Calculated properties

HfO₂ (Pbcn, SG 60) with lanthanum at 6.25% of cation sites, charge neutrality being kept by oxygen vacancies at 1.56% of oxygen sites (clamped to the polar phase's (001) plane at -2% biaxial strain, in its own lowest orientation, one quasi-random Hf30La2O63 cell) was studied in r2SCAN+rVV10, where its effective CN of La equals 6.0, its average first-shell bond length of La equals 2.378 Å, its effective CN of Hf equals 5.7, its average first-shell bond length of Hf equals 2.074 Å, its effective CN of O equals 2.8 and its average first-shell bond length of O equals 2.080 Å.
Within HSE06, Se on O's site in Pb2ZrTiO6 (space group R3m) (on the 9b site with 1 Ti + 1 Zr neighbours at a mean 2.05 Å, with the pure elements as reservoirs) (remark: a lower state may be missing; an unsure finite-size correction; not checked against measurements) is found to have an E_form at the VBM (q = +6) of -3.74 eV.
The reaction O-H* + BCl3 + pyridine → O-BCl2* + pyridine·HCl (first ligand exchange) on α-cristobalite SiO₂(101) with a single-silanol density of 4.9 nm⁻² (1.63 nm² cell) was studied in r2SCAN+rVV10 (remark: the saddle covers only a later part of the step), where its Hirshfeld (stockholder) charge of the reacting N atom in the transition structure equals 0.00 e.
The removal of one surface atom as SiBr4(g) on clean (2×2) adatom-reconstructed Si(111) surface, with rest atoms, after uptake of 10.4 Br atoms/nm² (1.53 nm² cell) was studied in rev-vdW-DF2//r2SCAN+rVV10 (remark: not checked against measurements; a rebuilt layer, which a real surface needn't reach; an upper bound), where its removal energy at the easiest site found, with any ligands taken from the surface equals 0.44 eV.
the aqueous oxidation of the Ge-Ge bond of GeH-Ge at a corner of a ten-atom cage cut from germanium and capped with H, as on a (111) face (a cluster model of germanium) by H2O2 (3 further explicit waters, etchant at 1 mol/L, one-step oxidation) was studied in PBE0-D3(BJ)/SMD//B3LYP-D4 (remark: this method missed its lab check; B3LYP-D4 and ωB97M-V disagree, so the saddle may be misplaced; ωB97M-V's barriers for Ge and SiGe are far above those from measured etch rates), where its Gibbs energy of activation at 25 °C taken as the largest increase from the reactants or any preceding minimum equals 149.3 kJ/mol and its decadic logarithm of the Eyring–Polanyi rate per bond in s⁻¹ at 25 °C with etchant at 1 mol dm⁻³ equals -13.4.
a regular Si-Si bond near the SiO₂/Si(001) interface (model 2) (1.9 Å into the Si from interface 1, total charge +1, reaction: Si-H-Si → Si-Si + H on a nearby anion) was studied in HISS + transition-state theory with a kT/h prefactor (remark: one path at one site in one model; not checked against measurements), where its base-10 logarithm of the zero-point-corrected forward rate in s⁻¹ at 125 °C equals -7.4 and its base-10 logarithm of the zero-point-corrected forward rate in s⁻¹ at 400 °C equals 1.1.
A complex of a substitutional carbon impurity at the nitrogen site and a nitrogen-on-oxygen antisite in orthorhombic Si₂N₂O (space group Cmc2₁, no. 36) (charge -1, spin 1/2, about C1 symmetry, nucleus: Si with 4 N at 1.62 to 1.77 Å, 4.38 Å from the atom with the most spin) was studied in DD-PBE0 on HSE06 geometries (remark: the isotropic part lacks core polarization), where its ²⁹Si isotropic hf coupling (A_xx + A_yy + A_zz)/3 equals -24.0 MHz and its ²⁹Si anisotropic HFCC A_aniso (A∥ = A_iso + 2A_aniso) equals -2.33 MHz.
Within PBEsol, a single Ti adatom on monolayer WSe2 (remark: the same calculation in r2SCAN+rVV10 missed its lab check on barriers; a closer site of lower spin may have been missed) is found to have a ΔE_hop, easy direction of 0.558 eV.
The removal of one surface atom as H2O(g) on rearranged form of fluorinated α-Al2O3(1-102), with terminal F and bridging F, after adsorbing 3.3 HF per nm² (1.22 nm² cell) was studied in RPBE//r2SCAN+rVV10 (remark: not checked against measurements; a rebuilt layer, which a real surface needn't reach; an upper bound), where its removal energy at the easiest site found, with any ligands taken from the surface equals 1.94 eV.
Within ωB97M-V/SMD//B3LYP-D4 with 12 explicit outer waters, aqueous [Cr(C2H4NO2)2(H2O)2]⁺ (octahedral, quartet, ligand bound by 2 amine N and 2 carboxyl O; ligand, in any protonation state: glycinate) is found to have a total IAO charge on the outer water molecules of 0.27 e.
The F adatom on the (111) surface of cubic Rh (space group Fm3̄m, no. 225) (unreconstructed, with the B step (close-packed, with a triangular microfacet), on the vicinal (332) surface with terraces 12.3 Å wide, one F per 8.0 Å of step, with F in the terrace's middle, in an hcp hollow, bonded to 3 Rh of the terrace) was studied in PBEsol, where its height relative to the unrelaxed terrace equals 1.61 Å and its d_min(F-Rh) equals 2.25 Å.
An O atom (bonded to 4 Zn; 3.52 Å from the defect) at interstitial H (charge +1; as a hydroxyl; nearest metals Zn at 2.4 Å, Zn at 2.5 Å, Zn at 2.6 Å, Zn at 2.8 Å and Zn at 2.8 Å) in amorphous Ga-Zn oxide (Ga:Zn = 1:5) was studied in r2SCAN (remark: not checked against measurements; a learned potential made the glass; without the cell's charged background, about 0.2 eV higher per unit of positive charge; with the core hole its sign may differ), where its O 1s binding energy shift in the initial-state approximation, relative to the O mean in the pristine film equals 0.06 eV and its initial-state contribution to the O 1s binding energy shift, referenced to the same atom with no defect present equals 0.02 eV.
Within HSE06, O-site C with added H close to the a-Al₂O₃/a-InGaZnO₄ interface (1.2 Å into the amorphous InGaZnO4 from interface 1) (remark: one site in one model; the passivant doesn't stay bonded at the defect) is found to have a spin-only total magnetic moment of the supercell, charge state +1 of 0.00 Bohr magnetons.
Within HSE06 on r2SCAN geometries, an In atom (bonded to 6 O; 3.97 Å from the defect) at an O vacancy holding two H (charge +2; as one H on metal and a hydroxyl; the missing O was bonded to 2 In and 2 Zn; nearest metals In at 1.9 Å, Zn at 2.1 Å, Zn at 2.2 Å, In at 2.6 Å and Zn at 3.7 Å) in amorphous indium gallium zinc oxide with an atomic ratio of In:Ga:Zn = 5:1:3 (remark: such values missed their lab check, which had only other elements; a learned potential made the glass) is found to have a ¹¹⁵In quadrupolar coupling constant C_Q of 187 MHz.
Within PBEsol, the band of the antisymmetric Hf-O stretch of O bonded to three Hf and Si (one mode per cell) at the reacting site after the step O-H* + SiH3(NSi2H6) → O-SiH3* + disilazane on hydroxylated m-HfO₂(1̄11) with 2.3 terminal and 2.3 bridging OH groups per nm² (1.3 nm² cell) (remark: not checked against measurements; the product may have lower forms; less sure, as it couples to atoms that were held) is found to have a surface-normal component of the infrared intensity per cell of 0.4 km/mol.
N on O's site next to Si on Y's site in cubic Y2O3 (space group Ia-3) (in its lowest form at each charge) was studied in r2SCAN (remark: the supercell may bias an open shell's anisotropy; not checked against measurements), where its minimum eigenvalue of the elastic dipole tensor P(q = +1), electron chemical potential at the VBM (positive for a defect that expands the host) equals -13.0 eV, its median eigenvalue of P_ij for q = +1 and E_F = E_v (positive = lattice expansion) equals -10.2 eV and its elastic dipole tensor, max. principal value (q = +1, E_F at VBM, > 0 for expansion) equals -7.6 eV.
Within r2SCAN ΔSCF on r2SCAN+rVV10 geometries, a Mo atom (in ClMoO2; bonded to 2 O and Cl, and to S of the surface) of the adsorbed product of the step S-H* + MoO2Cl2 → S-MoO2Cl* + HCl on Ge(100)-2×1 surface saturated with H–Ge–Ge–SH dimers, all oriented the same way within a row (coverage 0.78 per nm²) (remark: its lab check passed, but had no case like this; its calibration, in a metal, may not carry over; the product may have lower forms; less sure, as electrons probably drifted into a level that the hole pulls down; functionals disagree widely; less sure for a transition metal in a compound) is found to have a binding energy E_b of the molybdenum 3d5/2 level with respect to the vacuum level of the surface without adsorbates (calibrated to one measured line) of 236.01 eV.
A Cl atom (bonded to Ta; Cl-Ta 2.31 Å; one of 2 alike) of intact adsorbed TaCl5 on clean (1̄11) face of ZrO₂ in the monoclinic phase (coverage 0.75 per nm²) was studied in HSE06 ΔSCF on r2SCAN+rVV10 geometries (remark: not checked against measurements), where its ΔBE Cl 2p3/2 vs. gaseous TaCl₅ reference averaged over 5 Cl atoms bonded to Ta equals -1.88 eV.
Within HSE06, a complex of a substitutional tantalum impurity at the hafnium site and interstitial hydrogen in HfZrO₄ (space group Pc, no. 7) (net spin 1 μB at charge -1 and 0 μB at charge -2, in a metastable form at charge -1) (remark: a lower electronic state was found; the host also self-traps holes; such values missed their lab check) is found to have a photoluminescence linewidth at 0 K for recombination of a valence-band hole with the defect in charge state -2 of 0.47 eV.
Within RPBE, Sn substituting for Ir at the Σ3 (111)[11̄0] symmetric tilt grain boundary in IrAl with the CsCl structure (one solute atom per 0.62 nm²) (remark: not checked against measurements) is found to have a lowest segregation energy, referenced to a substitutional site in bulk IrAl (negative values favour segregation) of -2.81 eV.
Within r2SCAN, hydrogen interstitial (H_i) in amorphous In-Nb oxide with In:Nb = 5:1 (charge +1, as a hydroxyl whose O is bonded to In at 2.19 Å, In at 2.22 Å, In at 2.29 Å, with the next O 1.57 Å from H) (remark: a learned potential made the glass; this method's wavenumbers just missed their lab check) is found to have an O-H stretching mode frequency (harmonic) of 2932 cm⁻¹, an O–H distance of 1.004 Å and a Q_B(H) of 0.63 e.
An As atom (bonded to 3 H, and to Ga of the surface) of intact adsorbed AsH3 on bare (110) face of GaAs (coverage 0.74 per nm²) was studied in HSE06 ΔSCF on r2SCAN+rVV10 geometries (remark: not checked against measurements), where its ΔE_B(As 3d5/2) relative to As bound to 3 H in AsH₃(g) equals -0.78 eV.
Within binary-encounter-Bethe (BEB) theory on G0W0 levels//ωB97X-D3(BJ), gaseous BBrI (name: bromoiodoboron) (remark: not checked against measurements) is found to have an electron energy at the ionization cross section maximum of 58 eV.
Within harmonic transition-state theory on RPBE//rev-vdW-DF2, the reaction Ni(tmeda)Cl2* → Ni(CH3N(CH2)CH2CH2N(CH3)CH3)Cl2* + H* on Ni/Si-terminated NiSi(111) precovered with 3.9 I per nm² (1.54 nm² cell, tmeda: tetramethylethylenediamine) (remark: the barrier may be too high, as the path starts above the reactants' lowest state; the barrier may be too low, as DFT didn't follow the whole path; any barrier to entering the layer is left out; may be too fast, as any rise to the separated fragments isn't counted; may be bound too weakly, as this method favours another spin) is found to have a common logarithm of the reaction probability per surface collision from the gas phase at 300 °C, layer blocking not included of -25.1.
Within PBEsol in Quantum ESPRESSO on r2SCAN+rVV10 geometries, a short-circuited RuAl/BaTiO₃/RuAl (001) heterostructure with Ru-terminated RuAl and with BaTiO₃ in the tetragonal P4mm phase (17 cation planes thick, ending in BaO, CsCl-type RuAl strained to fit the film, abrupt single-domain model) (remark: not checked against measurements; the electrode is strained by up to 5.9%; carriers spilled into the film in r2SCAN+rVV10, so barriers and fields reflect a pinned band edge, not the interface) is found to have a normal component of the electric field within the film (negative if directed against the polarisation) of -0.6 MV/cm.
Mg on C's site next to Sn on C's site in C (space group Fd-3m) (charge -1, spin 1/2, about C1 symmetry, nucleus: C with 4 C at 1.45 to 1.65 Å and 1 Mg at 1.84 Å, 3.07 Å from the atom with the most spin) was studied in HSE06, where its A(¹³C) principal value (smallest in magnitude) equals -13.2 MHz, its principal ¹³C hyperfine coupling constant of intermediate magnitude equals -17.5 MHz, its largest-magnitude principal component of the carbon-13 HFC tensor equals -18.5 MHz and its core spin-polarisation contribution to the ¹³C Fermi contact term equals 0.59 MHz.
Within HSE06, the C_O substitutional defect near the amorphous SiO₂–amorphous InGaZnO₄ interface, model 2 (3.4 Å into the amorphous InGaZnO4 from interface 2) (remark: one site in one model; a metastable level; the glass itself may hold the carrier; this method missed its lab check) is found to have a -1/-2 trap level above the valence band edge of amorphous InGaZnO₄ of 2.55 eV.
Within ωB97X-D3(BJ), the reactant-side complex (gas-phase silylation, YCl₃ + SiHCl₃ → Y(SiCl₃)Cl₂ + HCl) (singlet) is found to have a d(H–Cl) for the bond formed by the reaction of 3.07 Å and a MBO(H–Cl) for the bond formed during the reaction of 0.00.
Within HISS, interstitial H near the interface of amorphous La2O3 on amorphous SiO2 (4.0 Å into the amorphous La2O3 from interface 1, bonded to 1 La + 1 O at charge +1, bonded to 3 La at charge -1, Fermi level at the VBM of amorphous La2O3, against H2 molecules) (remark: one site in one model; not checked against measurements) is found to have a formation energy (q = +1) of -3.94 eV.
Within PBE0-D3(BJ)//ωB97X-D3(BJ), the reactant complex of the gas-phase abstraction Pt(CH3)3Cp + Cl → Pt(CH2)(CH3)2Cp + HCl (doublet) (remark: not checked against measurements) is found to have an enthalpy change from the free reactants at 298 K of -119.2 kJ/mol.
Within HSE06 ΔSCF on r2SCAN+rVV10 geometries, a surface O atom (bonded to 3 In, and to Ta of the adsorbate; 0.5 Å below the adsorbate-free surface's top heavy atom) beside reacted TaCl5 (split into Cl4Ta (on In and O) and Cl (on In)) on bare bixbyite In2O3(111) (coverage 0.56 per nm²) (remark: its lab check passed, but had no case like this; other products may be lower) is found to have a binding energy E_b of the oxygen 1s level with respect to the vacuum level of the surface without adsorbates (calibrated to one measured line) of 535.76 eV and an O 1s core-level shift with respect to the substrate line of 0.86 eV.
A Zn atom (bonded to 4 O; 3.40 Å from the defect) at interstitial H (charge +1; as a hydroxyl; nearest metals Ga at 2.4 Å, In at 2.6 Å, Zn at 2.7 Å, Ga at 2.9 Å and Zn at 3.4 Å) in amorphous InGaZnO4 of low density (5.24 g/cm³) was studied in HSE06 on r2SCAN geometries (remark: such values missed their lab check; a learned potential made the glass), where its ⁶⁷Zn quadrupole coupling C_Q (eQV_zz/h) equals 19.9 MHz.